DFT results

Crystal & Space group & System & Functional & Remark & ΔE$_f$ [eV per atom] \\
\hline
In$_2$PSb & I-42d, No. 122 & - & SCAN & doubtful: it includes the strain energy of another functional's geometry & -0.23 \\
AgCu & P63/mmc & - & TM & - & 0.45 \\
Cd$_4$MgSe$_2$Te$_3$ & R3m, No. 160 & - & PET-MAD-S 1.6+D3(BJ) (machine-learned potential) & - & -0.72 \\
ZrTiO$_4$Br$_4$ & C2, No. 5 & - & MACE-MPA-0+D3(BJ) (machine-learned potential) & - & -1.65 \\
Ge3SSeSn3Te4 & Cm, #8 & - & PET-OMat-S (machine-learned potential) & - & -0.23 \\
TlMgAlI$_2$Br$_4$ & C2, No. 5 & - & r2SCAN & - & -1.31 \\
Cu$_2$ZnSnSe$_2$S$_2$ & P-42$_1$m, No. 113 & 2 + 2 superlattice & r2SCAN & - & -0.52 \\
Ag$_2$HgGeSSe$_3$ & Cm, No. 8 & - & r²SCAN+SOC & doubtful: it includes the strain energy of another functional's geometry & -0.27 \\
CuInAl$_2$Ga$_2$O$_8$ & Imm2, No. 44 & - & r2SCAN & - & -2.23 \\
MnGaP$_2$O$_8$ & C2, No. 5 & - & r2SCAN & - & -2.25 \\
Co$_4$HfNbSi$_4$ & Cmmm, No. 65 & - & RPA@r²SCAN & - & -0.52 \\
Ca$_2$RuH$_6$ & Fm-3m, No. 225 & - & r2SCAN & - & -0.71 \\
Sr$_2$LaTaO$_6$ & R-3, No. 148 & - & vdW-DF-C09 & doubtful: it includes the strain energy of another functional's geometry & -3.42 \\
BaMgNF & P4/nmm, No. 129 & - & PBEsol & - & -1.83 \\
magnesium boron nitride & P4/mmm, No. 123 & - & PET-OMat-S (machine-learned potential) & - & -0.87 \\
SrAg$_2$S$_2$ & P-3m1, No. 164 & - & LDA & doubtful: it includes the strain energy of another functional's geometry & -0.99 \\
Cs2SiCl5I & I4mm & - & N12 & - & -1.41 \\
Ag2Cd2I5Cl & Cm & - & r2SCAN & - & -0.74 \\
Li$_2$AlGaS$_3$Se & P1, No. 1 & - & PBEsol & - & -1.12 \\
Y$_2$Sc$_4$In$_2$PN & I4/mmm, No. 139 & - & r2SCAN & - & -1.06 \\
Zr$_3$V$_3$C$_5$N & P4/mmm, No. 123 & - & r²SCAN+D3(BJ) & - & -0.74 \\
In4GaAsBi4 & R3m & - & r2SCAN & - & -0.10 \\
Rb$_2$CaCd$_2$O$_4$ & C2/m, No. 12 & - & MACE-MPA-0+D3(BJ) (machine-learned potential) & - & -1.67 \\
CaZnLaAg & P4mm & - & HSE06 & - & -0.28 \\